{"formula": "amorphous Ga-Zn oxide (Ga:Zn = 1:2)", "case": "O atom (bonded to 1 Ga and 3 Zn; 3.66 Å from the defect) at an O vacancy with one H 3.9 Å away (charge -1; as H on metal; the missing O was bonded to 4 Zn; the metals nearest to the vacant site are Zn at 1.6 Å, Zn at 1.8 Å, Zn at 1.9 Å, Zn at 2.1 Å and Zn at 2.9 Å)", "xc": "LAK on r2SCAN geometries", "remark": "such values missed their lab check; a learned potential made the glass; it may ionize in a larger cell; metals trap two of the electrons, and in HSE06 such forms are almost never as stable as charge +1", "quadrupole coupling C_Q of ¹⁷O [MHz]": -3.71}
{"formula": "a-In-Ga-O (cation ratio In:Ga = 1:2)", "case": "O atom (bonded to 3 In; 3.43 Å from the defect) at an O vacancy (charge 0; the missing O was bonded to 2 Ga; nearest metals Ga at 1.6 Å, Ga at 1.7 Å, Ga at 2.6 Å, In at 3.3 Å and In at 3.5 Å)", "xc": "LAK on r2SCAN geometries", "remark": "such values missed their lab check; a learned potential made the glass", "quadrupole coupling C_Q of ¹⁷O [MHz]": 4.33}